{"compound": "BaSn0.75Ti0.25O3/LaLuO3 interface on Ba0.5Sr0.5ZrO3(001)", "method": "a dielectric-dependent hybrid+SOC", "valence band discontinuity ΔE_v (positive if higher in BaSn0.75Ti0.25O3) [eV]": -0.482, "theoretical band gap of BaSn0.75Ti0.25O3 [eV]": 4.05, "theoretical band gap of LaLuO3 [eV]": 6.60}
{"compound": "CaI2/PtSe2 van der Waals heterostructure", "method": "r2SCAN+rVV10 with HSE06 band edges", "conduction band discontinuity ΔE_c (positive if higher in CaI2) [eV]": 1.65}
{"compound": "Ga(010)/1L-HfS2 contact", "method": "r2SCAN+rVV10", "unrelaxed work of separation W_sep [J/m2]": 0.540, "monolayer–substrate separation [Å]": 2.43, "contact work function [eV]": 4.81, "VL shift on addition of the two-dimensional layer [eV]": 0.245}
{"compound": "LaScO3/K0.5Ag0.5TaO3 interface on K0.5Ag0.5TaO3(001)", "method": "a dielectric-dependent hybrid+SOC", "valence band discontinuity ΔE_v (positive if higher in LaScO3) [eV]": -0.203, "theoretical band gap of LaScO3 [eV]": 6.21, "theoretical band gap of K0.5Ag0.5TaO3 [eV]": 3.58}
{"compound": "AlGa3P4", "space_group": "I-42m, tetragonal", "method": "r2SCAN+rVV10", "exothermicity of the reaction with Mg(s) [eV per Mg atom]": 0.67, "mass of Mg taken up in step 1 relative to initial sample mass [%]": 30.4}
{"compound": "rhombohedral RbLaO2(0001) covered by hexagonal MoSe2(0001)", "method": "r2SCAN+rVV10 with HSE06 band edges", "valence band discontinuity ΔE_v (positive if higher in MoSe2) [eV]": -0.278, "conduction band discontinuity ΔE_c (positive if higher in MoSe2) [eV]": -3.62}
{"compound": "cubic TiN(100) with a monoclinic TiO(201) overlayer, fit 2", "method": "r2SCAN+rVV10", "interface separation energy [J/m2]": 2.34, "shortest distance across the interface [Å]": 2.01, "ΔΦ (TiO relative to TiN) [eV]": 0.207}
{"compound": "cubic Mg2GeO4(110) covered by orthorhombic BaZnF4(010)", "method": "r2SCAN+rVV10 with HSE06 band edges", "valence band discontinuity ΔE_v (positive if higher in BaZnF4) [eV]": -1.09, "conduction band discontinuity ΔE_c (positive if higher in BaZnF4) [eV]": 0.825}
{"compound": "orthorhombic FeAl6(001) with a W(111) [Pm-3n] overlayer", "method": "r2SCAN+rVV10", "interface separation energy [J/m2]": 5.05, "shortest distance across the interface [Å]": 2.44, "ΔΦ (W relative to FeAl6) [eV]": -0.00237}
{"compound": "GaSb/In0.625Al0.1875Ga0.1875As0.4375Sb0.5625 interface on GaSb(001)", "method": "HSE06+SOC", "conduction band discontinuity ΔE_c (positive if higher in In0.625Al0.1875Ga0.1875As0.4375Sb0.5625) [eV]": -0.356, "valence band discontinuity ΔE_v (positive if higher in GaSb) [eV]": 0.242, "theoretical band gap of GaSb [eV]": 0.589, "theoretical band gap of In0.625Al0.1875Ga0.1875As0.4375Sb0.5625 [eV]": 0.475}
{"compound": "Sc3YO6", "space_group": "P21/m, monoclinic", "method": "r2SCAN meta-GGA", "average volume per atom [A^3/atom]": 12}
{"compound": "orthorhombic Y3Ge4(001) deposited on orthorhombic Sr2Sn(001)", "method": "r2SCAN+rVV10 with HSE06 band edges", "remark": "this method failed a lab check: a barrier's change between two metals on one substrate", "barrier height Φ_Bn [eV]": 0.547, "barrier height Φ_Bp [eV]": -0.0192}
{"compound": "monoclinic Cu2GeSe3(010) covered by tetragonal AlInP2(100) [zincblende (110)]", "method": "r2SCAN+rVV10 with HSE06 band edges", "valence band discontinuity ΔE_v (positive if higher in AlInP2) [eV]": -0.789, "conduction band discontinuity ΔE_c (positive if higher in AlInP2) [eV]": 0.915}
{"compound": "CH/SiH van der Waals heterostructure", "method": "r2SCAN+rVV10", "binding energy between the layers [meV/Å^2]": 8.59, "interlayer distance d [Å]": 2.01, "interface dipole energy [eV]": -0.0209}
{"compound": "cubic Al(100) deposited on cubic CsPbCl3(100), fit 3", "method": "r2SCAN+rVV10 with HSE06 band edges", "remark": "this method failed a lab check: a barrier's change between two metals on one substrate", "barrier height Φ_Bp [eV]": 0.893}
{"compound": "cubic PbTiO3(100) with a monoclinic In2Si2O7(110) overlayer", "method": "r2SCAN+rVV10", "interface separation energy [J/m2]": 1.28, "shortest distance across the interface [Å]": 2.06, "interface dipole potential [eV]": 0.225}
{"compound": "In0.125Al0.0625Ga0.8125As/In0.375Al0.625As0.4375P0.5625 interface on InP(001)", "method": "HSE06+SOC", "conduction band discontinuity ΔE_c (positive if higher in In0.375Al0.625As0.4375P0.5625) [eV]": 0.477, "valence band discontinuity ΔE_v (positive if higher in In0.125Al0.0625Ga0.8125As) [eV]": 0.530, "theoretical band gap of In0.125Al0.0625Ga0.8125As [eV]": 0.720, "theoretical band gap of In0.375Al0.625As0.4375P0.5625 [eV]": 1.73}
{"compound": "BiGeTe3", "space_group": "R-3, rhombohedral", "method": "r2SCAN+D4", "B_0 [GPa]": 21}
{"compound": "TiSi2(111) [Fddd] with a hexagonal Sc5Si3(10-10) overlayer", "method": "r2SCAN+rVV10", "interface separation energy [J/m2]": 2.96, "shortest distance across the interface [Å]": 2.39, "ΔΦ (Sc5Si3 relative to TiSi2) [eV]": -1.50}
{"compound": "hexagonal MoTe2(0001) with a cubic Rb2SnCl6(111) overlayer", "method": "r2SCAN+rVV10", "interface separation energy [J/m2]": 0.258, "shortest distance across the interface [Å]": 3.91, "interface dipole potential [eV]": -0.188}
{"compound": "PtTe2/Mo0.5W0.5Se2 van der Waals heterostructure", "method": "HSE06 with r2SCAN's spin-orbit shift", "theoretical band gap of Mo0.5W0.5Se2 [eV]": 1.76, "theoretical band gap of PtTe2 [eV]": 0.646}
{"compound": "monoclinic BiVO4(110) with a trigonal ZrSe2(0001) overlayer", "method": "r2SCAN+rVV10", "interface separation energy [J/m2]": 0.286, "shortest distance across the interface [Å]": 3.18, "interface dipole potential [eV]": -0.00312}
{"compound": "cubic Mg2Ge(111) with a cubic TiN(100) overlayer", "method": "r2SCAN+rVV10", "remark": "this method failed a lab check: work of separation", "interface separation energy [J/m2]": 0.783}
{"compound": "tetragonal TaBO4(110) with an orthorhombic ScGe2(010) overlayer", "method": "r2SCAN+rVV10", "remark": "this method failed a lab check: work of separation", "interface separation energy [J/m2]": 1.45}